When antiperovskite Sc₃BPb (+4.5% shear deformation between [110] and [001]) is calculated with rSCAN, the DOS near EF (about ±0.2 eV) is 0.227 states/eV per atom, the strain energy Es is 8.262 meV/atom and the shear stress is 2.904 GPa.
When InTe in P6₃/mmc is calculated with PET-OMAD-S+D3(BJ) (machine-learned potential), the c44 is 11.15 GPa.